With r²SCAN+rVV10, we obtain for W2Cr3Fe (Amm2) a density of states within about 0.2 eV of the Fermi level of 0.716 states/eV per atom, a spin polarisation near the Fermi level of 28.76 % and a largest spin moment on one atom of 2.366 μB.
Calculations on MgCd3S3Se (P3m1) (-2.4% biaxial strain in the (0001) plane) with PBEsol yield a computed smallest direct gap of 0.880 eV.
With PET-OMat-S (machine-learned potential), we obtain for Al4P3Sb (Amm2) (+1% uniaxial strain along [100]) an energy relative to the unstrained cell of 0.672 meV/atom and a uniaxial stress, positive in tension of 0.969 GPa.
With r²SCAN, we obtain for Au$_5$Cr (Cmmm, orthorhombic) (biaxially strained by -2.25% in the (001) plane, cell otherwise fixed) a density of states within about 0.4 eV of the Fermi level of 0.305 states/eV per atom, a highest zone-centre vibration of the computed cell of 203.9 cm⁻¹ and a largest spin moment on one atom of 3.900 μB.
With HSE06, we obtain for Al$_3$In$_3$P$_2$As$_4$ (P3m1, trigonal) a bulk modulus of 70 GPa.
With vdW-DF2, we obtain for fluorite-type nickel disilicide (+3% [110] uniaxial strain) a density of states within about 0.2 eV of the Fermi level of 0.335 states/eV per atom, a mean Fermi velocity of 7.119 10⁵ m/s, an energy relative to the unstrained cell of 4.040 meV/atom and a uniaxial stress, positive in tension of 2.971 GPa.
Calculations on SnHgAu$_2$SeTe$_3$ (Cm, monoclinic) with PBEsol yield a lowest optical phonon at the zone centre (negative if imaginary) of 14.01 cm⁻¹.
Calculations on Hg$_2$Cs$_2$Br$_2$I$_3$Cl (Pm, monoclinic) with r²SCAN yield a mean electron effective mass of 0.64 m_e.
Calculations on α-molybdenum ditelluride (+2% strain along [0001], no Poisson relaxation) with r²SCAN+rVV10 yield a mean distance to the nearest neighbour of 2.723 Å, a shortest distance from Te to its first shell of neighbours of 2.723 Å and a longest distance from Te to its first shell of neighbours of 2.723 Å.
With HSE06, we obtain for aluminum niobate (AlNbO$_4$) (Cmmm, orthorhombic) a computed smallest direct gap of 3.053 eV.
With HSE03, we obtain for Ce$_3$LiNa$_2$S$_6$ (C2/m, monoclinic) a largest spin moment on one atom of 0.981 μB.
With WC, we obtain for AlPd$_2$Mg (Fm-3m, cubic) (remark: doubtful) a mean Fermi velocity of 9.388 10⁵ m/s.